Computed values

When a neutral missing Pt atom in orthorhombic Ca$_2$PdPtSn$_4$ (Amm2) (32-atom simulation cell, with respect to the elemental phases) is calculated with LDA (remark: doubtful: it includes the strain energy of another functional's geometry), the energy of formation is 2.05 eV.

When trigonal AlBaF$_6$Li (P312) is calculated with r2SCAN (remark: doubtful), the harmonic mean of the directional hole effective masses is 3.211 m_0.

We ran PBEsol on Zn incorporated on the vanadium sublattice in A15 PdV$_3$ (4.17% Zn-doped) and found that its DOS within ~0.4 eV of E$_F$ is 1.211 states/eV per atom.

We ran vdW-DF-C09 on Al incorporated on the N sublattice in cubic copper(I) tetracyanoborate (CuBC$_4$N$_4$) (P$\bar{4}$3m) (1 of 16 replaced) and found that its theoretical HOMO-LUMO energy gap ΔE$_{HL}$ is 1.158 eV.

When a (010)-oriented surface of monoclinic AlGa$_3$N$_4$ (Cm) (t$_{film}$ = 6.3 Å) is calculated with LDA (remark: doubtful: it includes the strain energy of another functional's geometry), the surface energy γ is 2.23 J/m2.

When a (11$\bar{2}$0)-oriented surface of trigonal CoNi$_4$Pd (P3m1) (t$_{film}$ = 6.3 Å) is calculated with HSE06 (remark: doubtful: it includes the strain energy of another functional's geometry), the surface energy γ is 1.35 J/m2.

We ran HISS on a neutral missing Ba atom in rhombohedral BaCu$_2$In (R$\bar{3}$m) (32-site supercell) and found that its DOS within ~0.4 eV of E$_F$ is 0.449 states/eV per atom.

When orthorhombic CdMg$_3$S$_3$Se (Pmmm) is calculated with r2SCAN, the mean bond length at the Mg site for 6-fold coordination is 2.660 Å.

When a (100)-oriented surface of tetragonal Cu$_2$InRh (I$\bar{4}$m2) (t$_{film}$ = 5.8 Å) is calculated with r²SCAN+SOC (remark: doubtful: it includes the strain energy of another functional's geometry), the surface energy γ is 1.52 J/m2.

When orthorhombic NbTa$_2$W$_9$ (Immm) is calculated with optB88-vdW, the DOS within ~0.4 eV of E$_F$ is 0.423 states/eV per atom.

We ran PBEsol on As incorporated on the Sb sublattice in tetragonal Pd$_2$SbTi (P4/mmm) (1 of 8 replaced) and found that its DOS within ~0.4 eV of E$_F$ is 0.719 states/eV per atom.

We ran HSE06 on the (010) surface of Ga3NPSb (Cm) (7.5 Å film) (remark: doubtful: it includes the strain energy of another functional's geometry) and found that its surface energy γ is 0.42 J/m2.